4H-silicon carbide, vacancy–aluminum defect pair (VC–AlSi), 4H polytype, charge -2, spin 1/2, on the hexagonal site of Si and the quasi-cubic site of C, about Cs symmetry, nucleus: C with 4 Si at 1.85 to 1.91 Å, 3.73 Å from the atom with the most spin, mean of 2 alike by r²SCAN on HSE06 geometries → net spin within the atom's Voronoi cell 0.009 electrons
silicon (Si), carbon–antimony defect pair (C_i–Sb_Si), charge +2, spin 1/2, about Cs symmetry, nucleus: Si with 1 C at 1.85 Å and 3 Si at 2.34 to 2.43 Å, 1.85 Å from the atom with the most spin by HSE06 hybrid DFT → net spin within the atom's Voronoi cell 0.016 electrons, s-orbital spin population in the atom's PAW sphere -0.004 electrons, PAW-sphere p spin population of the atom -0.006 electrons, atomic d spin population ρd (PAW sphere) 0.011 electrons
α-quartz SiO2 (P3221), C on Si's site next to C on Si's site, charge +1, spin 1/2, about C1 symmetry, nucleus: C with 3 O at 1.20 to 1.34 Å, part of the defect, 2.62 Å from the atom with the most spin by r²SCAN on HSE06 geometries → net spin within the atom's Voronoi cell -0.001 electrons
β-silicon nitride, silicon-on-nitrogen antisite (SiN), charge 0, spin 1/2, on the N site with 3 Si at a mean 1.73 Å, about C3h symmetry, nucleus: Si with 3 N at 1.72 to 1.73 Å and 1 Si at 2.12 Å, 2.12 Å from the atom with the most spin, mean of 3 alike by HSE06 hybrid DFT (remark: this charge is never the stable one) → net spin within the atom's Voronoi cell 0.027 electrons, s-orbital spin population in the atom's PAW sphere -0.004 electrons, PAW-sphere p spin population of the atom -0.005 electrons, atomic d spin population ρd (PAW sphere) 0.009 electrons
baddeleyite-type hafnium oxide, substitutional titanium impurity at the hafnium site (TiHf), charge -2, spin 1, about C1 symmetry, nucleus: Hf with 7 O at 2.06 to 2.25 Å, 4.02 Å from the atom with the most spin by r²SCAN on HSE06 geometries → net spin within the atom's Voronoi cell 0.006 electrons